First-principles data

* monoclinic C₅FeS₅ (#15), at a pressure of 2 GPa: DFT-LDA theoretical minimum direct band gap 1.775 eV
* NbFe6Ir (P4/mmm): WC (remark: doubtful) MAE (positive for easy axis) -0.285 meV atom⁻¹, magnetocrystalline anisotropy energy per unit volume (positive values favor an easy axis) -3.726 MJ/m³
* C2H6Zn (P21/c), at 2 GPa: DFT-LDA (remark: doubtful) directional harmonic mean hole mass ⟨1/mh*⟩⁻¹ 1.676 m_0
* TiTa4W5 (P4/mmm): EAM (force field) B0 233 GPa
* rhombohedral Ga₄AlInN₆ (#146): r2SCAN meta-GGA atomic volume 11.9 Å³/atom
* KAuS2 (Cmcm): DFT-LDA me* 0.52 m_0
* orthorhombic Ta₃SiC (#63): r2SCAN meta-GGA formation enthalpy -0.70 eV per atom
* monoclinic BaAgN (#15): PET-OMat-S (machine-learned potential) lowest ω_opt(Γ) (< 0 if imaginary) -53.02 cm-1